First-principles data

Compound, System, Method, Remark, Result
polar orthorhombic (Pca21) ZrO2 with In on 12.5% of the cation sites and compensating vacancies on 3.12% of the O sites, "stress-free, one quasi-random Zr28In4O62 cell, uniform polarization reversal with the polar and spacer layers swapping roles", LDA, not checked against measurements, "energy barrier for polarization reversal 40.6 meV per formula unit; energy of the switched state referenced to the as-built state, dopants staying on the same sites 28.9 meV per formula unit; switched charge density along c divided by two (Ps) 45.7 μC cm⁻²"
"Sn-doped InGaZnO4 (R3m, 25% of Ga sites substituted, 3.1×10²¹ cm⁻³)", "ordered uncharged dopants in a crystal with separate gallium and zinc layers, r2SCAN-optimized lattice of the undoped material, spin-orbit effects ignored", HSE06 on r2SCAN geometries, this method missed its lab check, m*_opt (electrons) 0.638 m0; unscreened plasma frequency 2.58 eV
gaseous c-C4F6, name: hexafluorocyclobutene, CCSD(T)//ωB97X-D3(BJ), -, ionisation energy (vertical) 11.80 eV; adiabatic ionization energy (AIE) 11.20 eV; adiabatic electron affinity EA_ad 0.56 eV
bare (100) face of TiN, "reaction benzaldehyde → C7H6O* (in which its C bonds to the surface's N), surface cell area 1.16 nm²", rev-vdW-DF2//r2SCAN+rVV10, not checked against measurements, reaction energy from the separated reactants to the adsorbed products -1.13 eV